Task: estimate the r2SCAN+rVV10 result for the H-terminated Ge(111) surface, one H atop each top Ge atom, after Br substitution of 2.4 H nm⁻² (lateral cell area of 1.25 nm²) (remark: from a provisional projection).
Answer: mean Br-Ge ICOHP for added Br bonded to 1 Ge -5.38 eV and ⟨ICOBI⟩(Br–Ge), added Br, CN_Ge = 1 0.87